Computed values

Formula	Symmetry	Case	Method	Remark	Result
YAl7N8	Cm, No. 8	free holes	r²SCAN with spin–orbit coupling	The holes are so heavy that they may hop rather than move in bands, which the calculation assumes	Seebeck coefficient at 600 K (doping 1e+18 per cm³) 800 μV/K; Seebeck coefficient at 600 K (doping 1e+19 per cm³) 602 μV/K; Seebeck coefficient at 600 K (doping 1e+20 per cm³) 403 μV/K; Seebeck coefficient at 600 K (doping 1e+21 per cm³) 205 μV/K
pyrochlore calcium pyrotantalate	-	electrons as charge carriers	HSE06 with spin–orbit coupling	-	Seebeck coefficient at 600 K (doping 1e+18 per cm³) -665 μV/K; Seebeck coefficient at 600 K (doping 1e+19 per cm³) -468 μV/K; Seebeck coefficient at 600 K (doping 1e+20 per cm³) -278 μV/K; Seebeck coefficient at 600 K (doping 1e+21 per cm³) -123 μV/K
Ba3CaBi2O9	P-3m1, No. 164	free holes	r²SCAN with spin–orbit coupling	The undoped crystal's own electrons and holes change the coefficient by 10 μV/K or more up to 10¹⁹ per cm³ at 600 K and up to 10²⁰ at 900 K, and the second set's often at heavier doping and lower temperature too. Those values, of which some even have their sign reversed, hang on the gap, and on giving electrons and holes the same relaxation time. r2SCAN usually makes a gap too narrow. HSE06 gives these bands a gap of 1.38 eV	Seebeck coefficient at 600 K (doping 1e+18 per cm³) -95 μV/K; Seebeck coefficient at 600 K (doping 1e+19 per cm³) 570 μV/K; Seebeck coefficient at 600 K (doping 1e+20 per cm³) 414 μV/K; Seebeck coefficient at 600 K (doping 1e+21 per cm³) 218 μV/K
K3YF6 (potassium hexafluoroyttrate)	P21/c, No. 14	electrons as charge carriers	r²SCAN with spin–orbit coupling	-	Seebeck coefficient at 600 K (doping 1e+18 per cm³) -514 μV/K; Seebeck coefficient at 600 K (doping 1e+19 per cm³) -318 μV/K; Seebeck coefficient at 600 K (doping 1e+20 per cm³) -139 μV/K
Ag3VSe3S	R3m, No. 160	free holes	HSE06 with spin–orbit coupling	-	Seebeck coefficient at 600 K (doping 1e+18 per cm³) 626 μV/K; Seebeck coefficient at 600 K (doping 1e+19 per cm³) 431 μV/K; Seebeck coefficient at 600 K (doping 1e+20 per cm³) 257 μV/K; Seebeck coefficient at 600 K (doping 1e+21 per cm³) 111 μV/K
CaGa2Se2S2	Cccm	holes	r²SCAN with spin–orbit coupling	-	Seebeck coefficient at 600 K (doping 1e+18 per cm³) 632 μV/K; Seebeck coefficient at 600 K (doping 1e+19 per cm³) 434 μV/K; Seebeck coefficient at 600 K (doping 1e+20 per cm³) 242 μV/K; Seebeck coefficient at 600 K (doping 1e+21 per cm³) 87 μV/K
TmBi (thulium monobismuthide)	Fm-3m, No. 225	electrons as charge carriers	HSE06	-	Seebeck coefficient at 600 K (doping 1e+18 per cm³) -11 μV/K; Seebeck coefficient at 600 K (doping 1e+19 per cm³) -11 μV/K; Seebeck coefficient at 600 K (doping 1e+20 per cm³) -12 μV/K; Seebeck coefficient at 600 K (doping 1e+21 per cm³) -17 μV/K
BaSrZnAs2	Cmc21	electrons	r²SCAN with spin–orbit coupling	The undoped crystal's own electrons and holes change the coefficient by 10 μV/K or more up to 10¹⁸ per cm³ at 900 K, and the second set's often at heavier doping and lower temperature too. Those values hang on the gap, and on giving electrons and holes the same relaxation time. r2SCAN usually makes a gap too narrow. HSE06 gives these bands a gap of 1.08 eV	Seebeck coefficient at 600 K (doping 1e+18 per cm³) -504 μV/K; Seebeck coefficient at 600 K (doping 1e+19 per cm³) -310 μV/K; Seebeck coefficient at 600 K (doping 1e+20 per cm³) -135 μV/K; Seebeck coefficient at 600 K (doping 1e+21 per cm³) -42 μV/K
γ-gallium monoselenide	R3m, No. 160	free holes	r²SCAN with spin–orbit coupling	-	Seebeck coefficient at 600 K (doping 1e+18 per cm³) 525 μV/K; Seebeck coefficient at 600 K (doping 1e+19 per cm³) 328 μV/K; Seebeck coefficient at 600 K (doping 1e+20 per cm³) 149 μV/K; Seebeck coefficient at 600 K (doping 1e+21 per cm³) 41 μV/K
Cs2NaAsO4	P21/m	electrons	HSE06 with spin–orbit coupling	-	Seebeck coefficient at 600 K (doping 1e+18 per cm³) -466 μV/K; Seebeck coefficient at 600 K (doping 1e+19 per cm³) -272 μV/K; Seebeck coefficient at 600 K (doping 1e+20 per cm³) -105 μV/K
ZrNiGe half-Heusler	-	free holes	r²SCAN with spin–orbit coupling	The undoped crystal's own electrons and holes change the coefficient by 10 μV/K or more up to 10¹⁸ per cm³ at 600 K and up to 10¹⁹ at 900 K, and the second set's often at heavier doping and lower temperature too. Those values, of which some even have their sign reversed, hang on the gap, and on giving electrons and holes the same relaxation time. HSE06 gives these bands a gap of 0.82 eV	Seebeck coefficient at 600 K (doping 1e+18 per cm³) 685 μV/K; Seebeck coefficient at 600 K (doping 1e+19 per cm³) 514 μV/K; Seebeck coefficient at 600 K (doping 1e+20 per cm³) 318 μV/K; Seebeck coefficient at 600 K (doping 1e+21 per cm³) 140 μV/K
BiScS3	P21/m	holes	HSE06 with spin–orbit coupling	-	Seebeck coefficient at 600 K (doping 1e+18 per cm³) 592 μV/K; Seebeck coefficient at 600 K (doping 1e+19 per cm³) 394 μV/K; Seebeck coefficient at 600 K (doping 1e+20 per cm³) 201 μV/K; Seebeck coefficient at 600 K (doping 1e+21 per cm³) 43 μV/K
HgGa4Sb4Te	R3m	holes	r²SCAN with spin–orbit coupling	The undoped crystal's own electrons and holes change the coefficient by 10 μV/K or more up to 10¹⁸ per cm³ at 300 K, up to 10¹⁹ at 600 K and up to 10¹⁹ at 900 K, and the second set's often at heavier doping and lower temperature too. Those values, of which some even have their sign reversed, hang on the gap, and on giving electrons and holes the same relaxation time. r2SCAN usually makes a gap too narrow. HSE06 gives these bands a gap of 0.34 eV	Seebeck coefficient at 600 K (doping 1e+18 per cm³) -62 μV/K; Seebeck coefficient at 600 K (doping 1e+19 per cm³) 168 μV/K; Seebeck coefficient at 600 K (doping 1e+20 per cm³) 113 μV/K
BiO(NO3) (bismuthyl nitrate)	Aem2, No. 39	electrons as charge carriers	HSE06 with spin–orbit coupling	-	Seebeck coefficient at 600 K (doping 1e+18 per cm³) -689 μV/K; Seebeck coefficient at 600 K (doping 1e+19 per cm³) -491 μV/K; Seebeck coefficient at 600 K (doping 1e+20 per cm³) -292 μV/K; Seebeck coefficient at 600 K (doping 1e+21 per cm³) -96 μV/K
SrV2F12	P-4m2	electrons	HSE06 with spin–orbit coupling	The electrons are so heavy that they may hop rather than move in bands, which the calculation assumes	Seebeck coefficient at 600 K (doping 1e+18 per cm³) -820 μV/K; Seebeck coefficient at 600 K (doping 1e+19 per cm³) -622 μV/K; Seebeck coefficient at 600 K (doping 1e+20 per cm³) -424 μV/K; Seebeck coefficient at 600 K (doping 1e+21 per cm³) -229 μV/K
InS (indium(II) sulfide)	I4/mmm, No. 139	electrons as charge carriers	HSE06 with spin–orbit coupling	-	Seebeck coefficient at 600 K (doping 1e+18 per cm³) -540 μV/K; Seebeck coefficient at 600 K (doping 1e+19 per cm³) -365 μV/K; Seebeck coefficient at 600 K (doping 1e+20 per cm³) -181 μV/K; Seebeck coefficient at 600 K (doping 1e+21 per cm³) -52 μV/K
CsNa3Li12Ge4O16	I4/m, No. 87	electrons as charge carriers	r²SCAN with spin–orbit coupling	-	Seebeck coefficient at 600 K (doping 1e+18 per cm³) -495 μV/K; Seebeck coefficient at 600 K (doping 1e+19 per cm³) -300 μV/K; Seebeck coefficient at 600 K (doping 1e+20 per cm³) -125 μV/K
Mg4P6N12Te	I-43m, No. 217	free holes	r²SCAN with spin–orbit coupling	-	Seebeck coefficient at 600 K (doping 1e+18 per cm³) 746 μV/K; Seebeck coefficient at 600 K (doping 1e+19 per cm³) 548 μV/K; Seebeck coefficient at 600 K (doping 1e+20 per cm³) 351 μV/K; Seebeck coefficient at 600 K (doping 1e+21 per cm³) 160 μV/K
sanbornite (barium disilicate)	-	free holes	r²SCAN with spin–orbit coupling	-	Seebeck coefficient at 600 K (doping 1e+18 per cm³) 822 μV/K; Seebeck coefficient at 600 K (doping 1e+19 per cm³) 624 μV/K; Seebeck coefficient at 600 K (doping 1e+20 per cm³) 426 μV/K; Seebeck coefficient at 600 K (doping 1e+21 per cm³) 228 μV/K
Sb4Te3Se3	Cm, No. 8	electrons as charge carriers	r²SCAN with spin–orbit coupling	The undoped crystal's own electrons and holes change the coefficient by 10 μV/K or more up to 10¹⁸ per cm³ at 300 K, up to 10¹⁹ at 600 K and up to 10¹⁹ at 900 K, and the second set's often at heavier doping and lower temperature too. Those values, of which some even have their sign reversed, hang on the gap, and on giving electrons and holes the same relaxation time. r2SCAN usually makes a gap too narrow. HSE06 gives these bands a gap of 0.06 eV	Seebeck coefficient at 600 K (doping 1e+18 per cm³) 1 μV/K; Seebeck coefficient at 600 K (doping 1e+19 per cm³) -138 μV/K; Seebeck coefficient at 600 K (doping 1e+20 per cm³) -110 μV/K
Sr2YTaO6 (strontium yttrium tantalate)	I4/m, No. 87	free holes	r²SCAN with spin–orbit coupling	-	Seebeck coefficient at 600 K (doping 1e+18 per cm³) 877 μV/K; Seebeck coefficient at 600 K (doping 1e+19 per cm³) 678 μV/K; Seebeck coefficient at 600 K (doping 1e+20 per cm³) 480 μV/K; Seebeck coefficient at 600 K (doping 1e+21 per cm³) 281 μV/K
cubic Ba2BiTaO6	Fm-3m, No. 225	free holes	HSE06 with spin–orbit coupling	-	Seebeck coefficient at 600 K (doping 1e+18 per cm³) 573 μV/K; Seebeck coefficient at 600 K (doping 1e+19 per cm³) 376 μV/K; Seebeck coefficient at 600 K (doping 1e+20 per cm³) 190 μV/K; Seebeck coefficient at 600 K (doping 1e+21 per cm³) 70 μV/K
ScNb3(PO4)6	R3, No. 146	free holes	r²SCAN with spin–orbit coupling	The holes are so heavy that they may hop rather than move in bands, which the calculation assumes	Seebeck coefficient at 600 K (doping 1e+18 per cm³) 806 μV/K; Seebeck coefficient at 600 K (doping 1e+19 per cm³) 607 μV/K; Seebeck coefficient at 600 K (doping 1e+20 per cm³) 408 μV/K; Seebeck coefficient at 600 K (doping 1e+21 per cm³) 207 μV/K
Y3TaO7	P-1, No. 2	electrons as charge carriers	r²SCAN with spin–orbit coupling	-	Seebeck coefficient at 600 K (doping 1e+18 per cm³) -713 μV/K; Seebeck coefficient at 600 K (doping 1e+19 per cm³) -515 μV/K; Seebeck coefficient at 600 K (doping 1e+20 per cm³) -317 μV/K; Seebeck coefficient at 600 K (doping 1e+21 per cm³) -126 μV/K